First-principles data

Within PET-MAD-S 1.6+D3(BJ) (machine-learned potential), the indium gallium aluminum arsenide InGaAlAs3 [P3m1] is found to have a formation energy of -0.45 eV per atom. CoNi3Ge2Si2 [Pmm2] (-1.2% uniaxial deformation along [010]) was studied in r²SCAN, where its longest distance from Ni to its first shell of neighbours equals 2.711 Å and its mean transverse strain equals 0.658 %.